compound; space group; case; method; result
BaSrCa2Cu; P4/mmm; -; r2SCAN; ρ × λ parallel to the c axis 27.61 10⁻¹⁶ Ω m²
LaAuGa3; I4mm; -; PBEsol; ρ × λ parallel to the c axis 23.53 10⁻¹⁶ Ω m²
Ba3InO; Pm-3m; +1% biaxial strain in the (001) plane; PBEsol; "ρ × λ parallel to the c axis 16.08 10⁻¹⁶ Ω m²; strain-induced change in total energy 1.143 meV per atom; average in-plane stress (tensile positive) 0.555 GPa"
Ta2Ti2GeSi; P4mm; -; PBEsol; "ρ × λ parallel to the c axis 27.73 10⁻¹⁶ Ω m²; polycrystalline Poisson's ratio ν (Hill average) 0.308"
AlB2-type YB2; -; -; LDA; ρ × λ parallel to the c axis 14.12 10⁻¹⁶ Ω m²
SrMg2Sn2; I4/mmm; -; r2SCAN; ρ × λ parallel to the c axis 40.22 10⁻¹⁶ Ω m²
Sc2TiAlC; P4/mmm; -; r2SCAN; ρ × λ parallel to the c axis 18.03 10⁻¹⁶ Ω m²
In2YSi2; I4/mmm; on the lattice of Mg2YSi2; r2SCAN; ρ × λ parallel to the c axis 5.856 10⁻¹⁶ Ω m²
SrPdZnGa2; I-4m2; -; PBEsol; ρ × λ parallel to the c axis 12.58 10⁻¹⁶ Ω m²
ScCo2ZnGe2; P-3m1; -; r2SCAN; ρ × λ parallel to the c axis 19.15 10⁻¹⁶ Ω m²
HfTa2Ru3; P4/mmm; -; PBEsol; ρ × λ parallel to the c axis 15.19 10⁻¹⁶ Ω m²
VNi2Al3; P4/mmm; -; r2SCAN; ρ × λ parallel to the c axis 12.29 10⁻¹⁶ Ω m²